DFT results

Formula  Space group  Theory  Result
CoAg2Al2  Imm2  mBEEF  DOS near EF (about ±0.2 eV) 0.391 states/eV per atom
MnCo3Ni12  P4/mmm  HISS  DOS near EF (about ±0.4 eV) 0.284 states/eV per atom; electron spin polarization in an energy window around EF -33.95 %; highest spin moment of any atom 3.988 Bohr magnetons